Calculated properties

| Compound | Space group | Case | Functional | Remark | Result | measured |
|---|---|---|---|---|---|---|
| KNaLiVS4 | I-4 | - | WC | - | heat of formation -1.16 eV/atom | - |
| Mo2Si2C | #194 | - | r²SCAN | - | bulk resistivity at room temperature 43.4 micro-ohm cm | - |
| Cr3Mo2WB6 | #5 | - | LAK | - | density of states within about 0.4 eV of the Fermi energy 0.501 states/eV per atom | - |
| FeRh2Sb | #139 | - | GGA-PBEsol | - | magnetic moment per atom 0.82 μB/atom | FeRh2Sb (phase not stated): saturation moment per atom 0.7 μB (77 K, in 7 kOe) |
| Rb2PoI6 | #87 | - | GGA-PBEsol | - | low-frequency dielectric constant 10.3 | - |
| Sr2CaSbBrCl2 | #123 | - | GGA-PBEsol | doubtful: the cell and its end members may not have kept one structure | enthalpy of mixing ΔH_mix from the P4/mmm end members Sr2CaSbBr3 and Sr2CaSbCl3 1.192 meV/atom | - |
| Zr2MoAu | #123 | shear strain of +2.25% between the [100] and [001] directions | GGA-PBEsol | - | density of states within about 0.2 eV of the Fermi energy 0.776 states/eV per atom; average vF 3.927 10⁵ m/s; strain energy per atom 1.033 meV/atom; σ_shear 0.860 GPa | - |
| Ti2WAl5 | #47 | - | GGA-PBEsol | - | softest optical mode frequency at q = 0 (negative if unstable) 141.2 cm-1 | - |